DFT results

Compound, Space group, Method, Electrical resistivity at 300 K [μΩ cm]
Th2AgSi3, "P-6m2, no. 187", PBEsol, 15.6
MoNiP2, P63/mmc, r²SCAN, 21.8
SrAg2Ge2, I4/mmm, PBEsol, 11.9
Hf3AlC2 MAX phase, P63/mmc, r²SCAN, 20.3
YbAlSi, I41md, r²SCAN, 25.8
SrIr2Si2, I4/mmm, r²SCAN, 15.3
ZrZn2Al, "P4/mmm, no. 123", r²SCAN, 12.4
YbHgSn, "P6_3mc, no. 186", r²SCAN, 41.3